Computed values

crystal, space group, system, functional, result
orthorhombic MgGeN2, Pna21, -, vdW-DF-cx, V/N 12.2 Å³ per atom
Ga2Al2Fe7, No. 187, -, PBE, ΔHf -0.08 eV atom⁻¹
CoPtSi, No. 216, -, LAK, electronic density of states near the Fermi level (within about 0.2 eV) 0.416 states/eV per atom; mean Fermi velocity ⟨vF⟩ 6.997 10⁵ m/s
SnHfO4, No. 216, -, GW (G₀W₀@LDA), theoretical Eg (direct) 6.313 eV
ZnHgSTe, No. 156, -, PBE+D3(BJ), V/N 26.9 Å³ per atom
Co3Pt2Cu2, I4/mmm, -, PET-OMat-S (machine-learned potential), bulk modulus B0 187 GPa
BiSbSeTe2, -, sheet, LDA, theoretical Eg (direct) 1.007 eV
ZrHf2Ge2O10, No. 160, -, mBJ, theoretical Eg (direct) 3.703 eV